Simulation summary

[HSE06] ZnCdCu2F8 (I422) (remark: doubtful: it includes the strain energy of another functional's geometry): excess enthalpy over a mechanical mixture of I4/mcm CdCuF4 and I4/mcm ZnCuF4 = 5.787 meV per atom